Simulation summary

crystal, symmetry, method, result
K3Zn2PdF9, P-3m1, r²SCAN, ΔHf -2.58 eV atom⁻¹
ordered NbTe0.5Se1.5, P-6m2, r²SCAN+rVV10, volume per atom 23.8 Å³ per atom
BaVSe3, Cmc21, r²SCAN+rVV10, unscreened plasma frequency 0.27 eV; Fermi velocity vF (rms) 1.72 ×10⁵ m/s; minimum plasma energy ħω_p 0.25 eV; largest principal plasma frequency 0.29 eV; spin polarization P of the electric current 95 %
LaNi3Pt2, Cmmm, r²SCAN, lightness (L*) 82; a* coordinate in CIELAB color space 1; CIELAB b* 2; chroma (C*ab) 3